First-principles data

At the r2SCAN level, TaMo₃As₄ (space group Cmc2₁) (+2.25% [001]/[010] shear strain) shows a density of states N(E) averaged over approximately EF ± 0.4 eV of 0.539 states/eV per atom, a strain-induced change in total energy of 3.341 meV/atom and a stress in shear of 2.848 GPa.

At the revPBE level, PbPTe3 (space group P21/c) (remark: doubtful: it includes the strain energy of another functional's geometry) shows a ΔHf of -0.07 eV atom⁻¹.

According to optB88-vdW, ordered Hg₀.₅Zn₀.₅S (space group P3m1) has a Debye temperature derived from elastic moduli of 183.5 K.

At the PBE+D3(BJ) level, CuInO₂ (copper indium oxide) (space group P4mm) shows a density of states N(E) averaged over approximately EF ± 0.2 eV of 0.295 states/eV per atom and a Fermi velocity averaged over the Fermi surface of 5.754 10⁵ m/s.

According to r2SCAN, anatase titanium dioxide (initial space group C2/c) has a ΔHf of -3.37 eV atom⁻¹. In experiments on TiO2 (I41/amd), the formation enthalpy is -939.7 kJ/mol (anatase, 298 K).

At the PBEsol level, ScYO₃ (space group R3c) shows a lowest optical phonon frequency at Γ (imaginary shown as negative) of 166.7 cm⁻¹.

According to PBEsol, ThCr2Si2-type BaPd₂As₂ (space group I4/mmm) has an average volume per atom of 20.7 Å³ per atom.

At the CHGNet 0.3.0 (machine-learned potential) level, CuAu-type NaBi (external pressure of 1 GPa) shows a lowest optical phonon frequency at Γ (imaginary shown as negative) of 77.04 cm⁻¹.

At the GFN1-xTB (tight binding) level, 2H-tungsten diselenide (-2% isotropic strain within the (0001) plane) shows a strain-induced change in total energy of 9.906 meV/atom and an average of the two in-plane principal stresses (tension taken as positive) of -4.372 GPa.

At the PBEsol level, Mg2TiSnO6 (space group R3) shows a harmonic mean of the directional hole effective masses of 1.727 mₑ.

According to PBEsol, Ti₄Ir₇Ge₆ (space group Im-3m) has a ΔHf of -0.63 eV atom⁻¹.

According to MACE-MPA-0 (machine-learned potential), PdRhCo₄Pt₂ (space group P2/m) has a lowest optical phonon frequency at Γ (imaginary shown as negative) of 22.25 cm⁻¹.

According to PBEsol, Rb₂CsScF₆ (space group I4/m) (biaxially strained by +2.4% in the (110) plane, cell otherwise fixed) has a CBM effective mass of 0.52 mₑ.

At the LDA level, InGaAlSb₃ (space group Imm2) shows an average volume per atom of 30.3 Å³ per atom.

According to PET-MAD-S 1.6 (machine-learned potential), Pb₂Si₃CGe₄ (space group R3m) (remark: without LO-TO splitting) has a top zone-centre optical mode of 748 cm⁻¹.

At the rigid-ion Morse (force field) level, CaFe₂O₄ (calcium ferrite) (space group Cmcm) (uniaxial [001] strain of -2%) (remark: doubtful: it relaxed to a cell whose proportions differ from the given one's by over 8%) shows an average volume per atom of 10.2 Å³ per atom.